metathesis reaction SiH2I2 + AlCl3 → SiHClI2 + AlHCl2 in the gas phase / transition-state theory with Eckart tunneling on r2SCAN-D4//ωB97X-D3(BJ) (remark: not checked against measurements) / decadic logarithm of the reaction rate constant in cm³ per molecule per second at 100 °C in the high-pressure limit -23.8 / decadic logarithm of the reaction rate constant in cm³ per molecule per second at 200 °C in the high-pressure limit -22.1 / decadic logarithm of the reaction rate constant in cm³ per molecule per second at 300 °C in the high-pressure limit -20.9 / decadic logarithm of the reaction rate constant in cm³ per molecule per second at 400 °C in the high-pressure limit -20.1
addition WOF4(g) + SiH4(g) → W(SiH3)(OH)F4(g) / transition-state theory with Eckart tunneling on r2SCAN-D4//ωB97X-D3(BJ) (remark: not checked against measurements; may be far slower at low pressure) / decadic logarithm of the reaction rate constant in cm³ per molecule per second at 100 °C in the high-pressure limit -39.4 / decadic logarithm of the reaction rate constant in cm³ per molecule per second at 200 °C in the high-pressure limit -33.9 / decadic logarithm of the reaction rate constant in cm³ per molecule per second at 300 °C in the high-pressure limit -30.2 / decadic logarithm of the reaction rate constant in cm³ per molecule per second at 400 °C in the high-pressure limit -27.5
the gas-phase reaction Mo(CO)5 + Si(OH)(OSiH3)3 → MoH(OSi(OSiH3)3)(CO)5, second reactant: a molecular model of a lone silanol; surface modeled: silica / transition-state theory with Eckart tunneling on ωB97M-V//ωB97X-D3(BJ) (remark: not checked against measurements) / decadic logarithm of the reaction rate constant in cm³ per molecule per second at 100 °C in the high-pressure limit -25.0 / decadic logarithm of the reaction rate constant in cm³ per molecule per second at 200 °C in the high-pressure limit -23.3 / decadic logarithm of the reaction rate constant in cm³ per molecule per second at 300 °C in the high-pressure limit -22.1 / decadic logarithm of the reaction rate constant in cm³ per molecule per second at 400 °C in the high-pressure limit -21.3
the gas-phase abstraction ZnCl2 + SiCl3 → ZnCl + SiCl4 / transition-state theory with Eckart tunneling on CCSD(T)//ωB97X-D3(BJ) (remark: this method's rates of abstraction were about tenfold off measurements; its basis overbinds saddles with such heavy atoms, so the barrier is probably too low) / decadic logarithm of the reaction rate constant in cm³ per molecule per second at 100 °C in the high-pressure limit -16.6 / decadic logarithm of the reaction rate constant in cm³ per molecule per second at 200 °C in the high-pressure limit -16.0 / decadic logarithm of the reaction rate constant in cm³ per molecule per second at 300 °C in the high-pressure limit -15.6 / decadic logarithm of the reaction rate constant in cm³ per molecule per second at 400 °C in the high-pressure limit -15.3
gas-phase abstraction MoH2Cp2 + NH2 → MoHCp2 + NH3 / transition-state theory with Eckart tunneling on ωB97M-V//ωB97X-D3(BJ) (remark: not checked against measurements; overstated, as the saddle lies below the reactants) / decadic logarithm of the reaction rate constant in cm³ per molecule per second at 100 °C in the high-pressure limit -11.7 / decadic logarithm of the reaction rate constant in cm³ per molecule per second at 200 °C in the high-pressure limit -11.8 / decadic logarithm of the reaction rate constant in cm³ per molecule per second at 300 °C in the high-pressure limit -11.9 / decadic logarithm of the reaction rate constant in cm³ per molecule per second at 400 °C in the high-pressure limit -11.9
the gas-phase oxygen transfer Ru(C2H5)Cp(CO) + N2O → RuO(C2H5)Cp(CO) + N2 / transition-state theory with Eckart tunneling on PBE0-D3(BJ)//ωB97X-D3(BJ) (remark: the same calculation in ωB97M-V missed its lab check on rates; needs a change of spin, so may be far slower) / log10 k_HPL (singlet pathway, T = 100 °C, k in cm³/molecule/s) -31.5 / log10 k_HPL (singlet pathway, T = 200 °C, k in cm³/molecule/s) -27.7 / log10 k_HPL (singlet pathway, T = 300 °C, k in cm³/molecule/s) -25.1 / log10 k_HPL (singlet pathway, T = 400 °C, k in cm³/molecule/s) -23.3
the gas-phase reaction Ru(C2H5)Cp(CO) + SiH3OH → RuH(OSiH3)(C2H5)Cp(CO), second reactant: a molecular model of a lone silanol, in its smallest model; surface modeled: silica / transition-state theory with Eckart tunneling on PBE0-D3(BJ)//ωB97X-D3(BJ) (remark: not checked against measurements) / decadic logarithm of the reaction rate constant in cm³ per molecule per second at 100 °C in the high-pressure limit -26.3 / decadic logarithm of the reaction rate constant in cm³ per molecule per second at 200 °C in the high-pressure limit -24.0 / decadic logarithm of the reaction rate constant in cm³ per molecule per second at 300 °C in the high-pressure limit -22.5 / decadic logarithm of the reaction rate constant in cm³ per molecule per second at 400 °C in the high-pressure limit -21.4
reaction PtCl2(CO)2(g) + Si2H6(g) → Pt(SiH3)Cl(CO)2(g) + SiH3Cl(g) / transition-state theory with Eckart tunneling on PBE0-D3(BJ)//ωB97X-D3(BJ) (remark: not checked against measurements; a far lower saddle may exist) / decadic logarithm of the reaction rate constant in cm³ per molecule per second at 100 °C in the high-pressure limit -29.9 / decadic logarithm of the reaction rate constant in cm³ per molecule per second at 200 °C in the high-pressure limit -26.7 / decadic logarithm of the reaction rate constant in cm³ per molecule per second at 300 °C in the high-pressure limit -24.5 / decadic logarithm of the reaction rate constant in cm³ per molecule per second at 400 °C in the high-pressure limit -23.0
gas-phase oxidative addition of HI to Ni(PF3)3 to form NiHI(PF3)3 / transition-state theory with Eckart tunneling on ωB97M-V//ωB97X-D3(BJ) (remark: this method missed its lab check on rates; in ωB97M-V at 300 °C it's limited by collisions, so only an upper bound; overstated, as the saddle lies below the reactants; may be far slower at low pressure) / decadic logarithm of the reaction rate constant in cm³ per molecule per second at 100 °C in the high-pressure limit -9.6 / decadic logarithm of the reaction rate constant in cm³ per molecule per second at 200 °C in the high-pressure limit -9.6 / decadic logarithm of the reaction rate constant in cm³ per molecule per second at 300 °C in the high-pressure limit -9.7 / decadic logarithm of the reaction rate constant in cm³ per molecule per second at 400 °C in the high-pressure limit -10.0
reaction CuCl(g) + Si2H6(g) → Cu(SiH3)(g) + SiH3Cl(g) / transition-state theory with Eckart tunneling on ωB97M-V//ωB97X-D3(BJ) (remark: not checked against measurements; overstated, as the saddle lies below the reactants) / decadic logarithm of the reaction rate constant in cm³ per molecule per second at 100 °C in the high-pressure limit -10.8 / decadic logarithm of the reaction rate constant in cm³ per molecule per second at 200 °C in the high-pressure limit -11.2 / decadic logarithm of the reaction rate constant in cm³ per molecule per second at 300 °C in the high-pressure limit -11.5 / decadic logarithm of the reaction rate constant in cm³ per molecule per second at 400 °C in the high-pressure limit -11.7
gas-phase reaction Zr(N(CH3)2)4 + Si(NH2)4 → Zr(NHSi(NH2)3)(N(CH3)2)3 + HN(CH3)2, second reactant: a molecular model of an amino group; surface modeled: silicon nitride / transition-state theory with Eckart tunneling on PBE0-D3(BJ)//ωB97X-D3(BJ) (remark: not checked against measurements; another of the model's groups binds in the highest saddle, which may lie too low; overstated, as the saddle lies below the reactants) / decadic logarithm of the reaction rate constant in cm³ per molecule per second at 100 °C in the high-pressure limit -14.1 / decadic logarithm of the reaction rate constant in cm³ per molecule per second at 200 °C in the high-pressure limit -14.5 / decadic logarithm of the reaction rate constant in cm³ per molecule per second at 300 °C in the high-pressure limit -14.8 / decadic logarithm of the reaction rate constant in cm³ per molecule per second at 400 °C in the high-pressure limit -14.9
the gas-phase ligand exchange ScCl3 + SiH2I2 → ScCl2I + SiH2ClI / transition-state theory with Eckart tunneling on ωB97M-V//ωB97X-D3(BJ) (remark: not checked against measurements) / decadic logarithm of the reaction rate constant in cm³ per molecule per second at 100 °C in the high-pressure limit -17.3 / decadic logarithm of the reaction rate constant in cm³ per molecule per second at 200 °C in the high-pressure limit -16.8 / decadic logarithm of the reaction rate constant in cm³ per molecule per second at 300 °C in the high-pressure limit -16.5 / decadic logarithm of the reaction rate constant in cm³ per molecule per second at 400 °C in the high-pressure limit -16.3
gas-phase abstraction from SiF4 by SiH3 to form SiF3 and SiH3F / transition-state theory with Eckart tunneling on PBE0-D3(BJ)//ωB97X-D3(BJ) / decadic logarithm of the reaction rate constant in cm³ per molecule per second at 100 °C in the high-pressure limit -27.8 / decadic logarithm of the reaction rate constant in cm³ per molecule per second at 200 °C in the high-pressure limit -24.5 / decadic logarithm of the reaction rate constant in cm³ per molecule per second at 300 °C in the high-pressure limit -22.4 / decadic logarithm of the reaction rate constant in cm³ per molecule per second at 400 °C in the high-pressure limit -20.8
gas-phase reaction CH3CH2SH + SiF(OSiH3)3 → HF + Si(OSiH3)3(SCH2CH3), second reactant: a molecular model of a fluoride; surface modeled: silica / transition-state theory with Eckart tunneling on PW6B95-D3(BJ)//ωB97X-D3(BJ) (remark: not checked against measurements) / decadic logarithm of the reaction rate constant in cm³ per molecule per second at 100 °C in the high-pressure limit -38.1 / decadic logarithm of the reaction rate constant in cm³ per molecule per second at 200 °C in the high-pressure limit -33.5 / decadic logarithm of the reaction rate constant in cm³ per molecule per second at 300 °C in the high-pressure limit -30.5 / decadic logarithm of the reaction rate constant in cm³ per molecule per second at 400 °C in the high-pressure limit -28.3
gas-phase formation of SiF3OCH3 and HF from SiF4 and CH3OH by protonolysis / transition-state theory with Eckart tunneling on CCSD(T)//ωB97X-D3(BJ) (remark: the same calculation in ωB97M-V missed its lab check on rates) / decadic logarithm of the reaction rate constant in cm³ per molecule per second at 100 °C in the high-pressure limit -26.1 / decadic logarithm of the reaction rate constant in cm³ per molecule per second at 200 °C in the high-pressure limit -23.5 / decadic logarithm of the reaction rate constant in cm³ per molecule per second at 300 °C in the high-pressure limit -21.7 / decadic logarithm of the reaction rate constant in cm³ per molecule per second at 400 °C in the high-pressure limit -20.5
gas-phase reaction Al(CH3)3 + Si(OH)(OSiH3)3 → Al(CH3)2(OH) + Si(CH3)(OSiH3)3, second reactant: a molecular model of a lone silanol; surface modeled: silica / transition-state theory with Eckart tunneling on ωB97M-V//ωB97X-D3(BJ) (remark: not checked against measurements) / decadic logarithm of the reaction rate constant in cm³ per molecule per second at 100 °C in the high-pressure limit -19.9 / decadic logarithm of the reaction rate constant in cm³ per molecule per second at 200 °C in the high-pressure limit -19.2 / decadic logarithm of the reaction rate constant in cm³ per molecule per second at 300 °C in the high-pressure limit -18.7 / decadic logarithm of the reaction rate constant in cm³ per molecule per second at 400 °C in the high-pressure limit -18.3
gas-phase ligand exchange Mo(N(CH3)2)4 + BH3 → MoH(N(CH3)2)3 + BH2N(CH3)2 / transition-state theory with Eckart tunneling on ωB97M-V//ωB97X-D3(BJ) (remark: not checked against measurements; in ωB97M-V at 300 °C it's limited by collisions, so only an upper bound; needs a change of spin, so may be far slower; overstated, as the saddle lies below the reactants) / log10 k_HPL (singlet pathway, T = 100 °C, k in cm³/molecule/s) -9.2 / log10 k_HPL (singlet pathway, T = 200 °C, k in cm³/molecule/s) -9.2 / log10 k_HPL (singlet pathway, T = 300 °C, k in cm³/molecule/s) -9.1 / log10 k_HPL (singlet pathway, T = 400 °C, k in cm³/molecule/s) -9.1
gas-phase ligand exchange Ni(CH2CHCH2)Cp + AlH3 → NiH(CH2CHCH2) + AlH2Cp / transition-state theory with Eckart tunneling on r2SCAN-D4//ωB97X-D3(BJ) (remark: not checked against measurements; in ωB97M-V at 300 °C it's limited by the products' separation, so only an upper bound; overstated, as the saddle lies below the reactants) / decadic logarithm of the reaction rate constant in cm³ per molecule per second at 100 °C in the high-pressure limit -25.3 / decadic logarithm of the reaction rate constant in cm³ per molecule per second at 200 °C in the high-pressure limit -21.5 / decadic logarithm of the reaction rate constant in cm³ per molecule per second at 300 °C in the high-pressure limit -18.9 / decadic logarithm of the reaction rate constant in cm³ per molecule per second at 400 °C in the high-pressure limit -17.1
gas-phase silylation MoCp(CO)2(NO) + SiH4 → Mo(SiH3)(CO)2(NO) + CpH / transition-state theory with Eckart tunneling on ωB97M-V//ωB97X-D3(BJ) (remark: not checked against measurements) / decadic logarithm of the reaction rate constant in cm³ per molecule per second at 100 °C in the high-pressure limit -46.8 / decadic logarithm of the reaction rate constant in cm³ per molecule per second at 200 °C in the high-pressure limit -39.7 / decadic logarithm of the reaction rate constant in cm³ per molecule per second at 300 °C in the high-pressure limit -35.1 / decadic logarithm of the reaction rate constant in cm³ per molecule per second at 400 °C in the high-pressure limit -31.8
the gas-phase silylation AlH(CH3)2 + SiHCl3 → AlH(SiCl3)(CH3) + CH4 / transition-state theory with Eckart tunneling on PW6B95-D3(BJ)//ωB97X-D3(BJ) (remark: not checked against measurements) / decadic logarithm of the reaction rate constant in cm³ per molecule per second at 100 °C in the high-pressure limit -29.6 / decadic logarithm of the reaction rate constant in cm³ per molecule per second at 200 °C in the high-pressure limit -26.5 / decadic logarithm of the reaction rate constant in cm³ per molecule per second at 300 °C in the high-pressure limit -24.4 / decadic logarithm of the reaction rate constant in cm³ per molecule per second at 400 °C in the high-pressure limit -22.9
the gas-phase abstraction AlF3 + CH3 → AlF2 + CH3F / transition-state theory with Eckart tunneling on PW6B95-D3(BJ)//ωB97X-D3(BJ) / decadic logarithm of the reaction rate constant in cm³ per molecule per second at 100 °C in the high-pressure limit -37.2 / decadic logarithm of the reaction rate constant in cm³ per molecule per second at 200 °C in the high-pressure limit -31.9 / decadic logarithm of the reaction rate constant in cm³ per molecule per second at 300 °C in the high-pressure limit -28.4 / decadic logarithm of the reaction rate constant in cm³ per molecule per second at 400 °C in the high-pressure limit -26.0
reaction Ta(CH3)3Cl2(g) + Si2H6(g) → Ta(SiH3)(CH3)3Cl(g) + SiH3Cl(g) / transition-state theory with Eckart tunneling on r2SCAN-D4//ωB97X-D3(BJ) (remark: not checked against measurements) / decadic logarithm of the reaction rate constant in cm³ per molecule per second at 100 °C in the high-pressure limit -41.5 / decadic logarithm of the reaction rate constant in cm³ per molecule per second at 200 °C in the high-pressure limit -36.0 / decadic logarithm of the reaction rate constant in cm³ per molecule per second at 300 °C in the high-pressure limit -32.4 / decadic logarithm of the reaction rate constant in cm³ per molecule per second at 400 °C in the high-pressure limit -29.8
gas-phase formation of Nb(HCOO)Br4 and HBr from NbBr5 and HCOOH by protonolysis / transition-state theory with Eckart tunneling on PBE0-D3(BJ)//ωB97X-D3(BJ) (remark: the same calculation in ωB97M-V missed its lab check on rates) / decadic logarithm of the reaction rate constant in cm³ per molecule per second at 100 °C in the high-pressure limit -16.0 / decadic logarithm of the reaction rate constant in cm³ per molecule per second at 200 °C in the high-pressure limit -15.6 / decadic logarithm of the reaction rate constant in cm³ per molecule per second at 300 °C in the high-pressure limit -15.3 / decadic logarithm of the reaction rate constant in cm³ per molecule per second at 400 °C in the high-pressure limit -15.0
gas-phase abstraction from Ga(CH3)3 by OH to form Ga(CH2)(CH3)2 and H2O / transition-state theory with Eckart tunneling on PBE0-D3(BJ)//ωB97X-D3(BJ) (remark: in ωB97M-V at 300 °C it's limited by collisions, so only an upper bound; overstated, as the saddle lies below the reactants) / decadic logarithm of the reaction rate constant in cm³ per molecule per second at 100 °C in the high-pressure limit -9.2 / decadic logarithm of the reaction rate constant in cm³ per molecule per second at 200 °C in the high-pressure limit -9.2 / decadic logarithm of the reaction rate constant in cm³ per molecule per second at 300 °C in the high-pressure limit -9.2 / decadic logarithm of the reaction rate constant in cm³ per molecule per second at 400 °C in the high-pressure limit -9.2